Formula, Space group, Method, Remark, Calculated bandgap [eV], observed
monoclinic Cu2CdGeTeSe3, "Cm, #8", HSE06 hybrid DFT, -, 0.76, -
hexagonal LiTi5Sb3 (lithium titanium antimonide), "P63/mcm, #193", r2SCAN+rVV10, -, 0.00, -
monoclinic Ac2OsO6 (actinium osmium oxide), "P21/c, #14", r2SCAN+rVV10, -, 0.26, -
T2-MgAl2C2, -, an optimally tuned hybrid, -, 2.63, -
ZrIr, Cmcm, r2SCAN meta-GGA, -, 0.00, -
trigonal PbLa2Br2 (lead lanthanum bromide), "P-3m1, #164", HSE06 hybrid DFT, -, 0.48, -
tetragonal TlIn7Te4Se16, "I-4, #82", r2SCAN+rVV10, -, 1.32, -
orthorhombic BaMg2S3 (barium magnesium sulfide), "Immm, #71", HSE06 hybrid DFT, -, 2.93, -
tetragonal ZrNbSn intermetallic, "I4/mmm, #139", DFT (PBEsol), -, 0.00, -
monoclinic Al5As3S3, "Cm, #8", HSE06 hybrid DFT, -, 2.39, -
CoNbO4, I41md, r2SCAN meta-GGA, -, 1.36, -
monoclinic AgBiO2 (silver bismuth oxide), "P21/m, #11", HSE06 hybrid DFT, -, 2.21, -
cubic TiNbBe4 intermetallic, "F-43m, #216", r2SCAN meta-GGA, -, 0.00, -
rhombohedral SiTe, "R-3m, #166", HSE06 hybrid DFT, -, 0.00, "SiTe (amorphous): optical gap 1.24 eV (mobility edge to mobility edge transition, pump-probe reflectivity)"
orthorhombic HoO(NO3), "Aem2, #39", HSE06 hybrid DFT, 4f levels left out, 4.48, -
orthorhombic Cu3SI, "Pnma, #62", HSE06 hybrid DFT, -, 1.72, -